{"compound": "CaLaAg4Si4", "space_group": "P4/mmm, #123", "system": "arsenic incorporated on the silicon sublattice (AsSi) (site 1 of 2), site fraction 1/16", "method": "DFT-LDA", "electronic density of states near the Fermi level (within about 0.4 eV) [states/eV per atom]": 0.260}
{"compound": "CaGa3Al", "space_group": "I4mm, #107", "system": "neutral calcium-site vacancy (VCa), 25 atoms/cell", "method": "MS1", "electronic density of states near the Fermi level (within about 0.4 eV) [states/eV per atom]": 0.277}